Computed values

β-Si3N4(0001) surface with 6.0 Cl atoms and 6.0 NH groups per nm², reaction MoCl5 → MoCl4(Cl)* + Cl* (in which the surface's Si-Cl bond parts, with what it took from the surface in brackets), slab cell with a surface area of 1.50 nm² / r²SCAN+rVV10 / d_Cl-Si (new bond, product state) 2.07 Å